Simulation summary

Compound & Space group & System & Theory & Shortest Ce–P bond length, q = +1 [Å] & Ce dopant offset from the lattice site at q = +1 [Å] & Shortest Ce–P bond length, q = 0 [Å] & Ce dopant offset from the lattice site at q = 0 [Å] \\
\hline
ordered Ga$_{0.75}$Al$_{0.25}$P & P$\bar{4}$3m & Ce on the Ga site ($\mathrm{Ce_{Ga}}$), chemically ordered alloy & DFT (r2SCAN) & 2.63 & 0.80 & 2.70 & 0.19 \\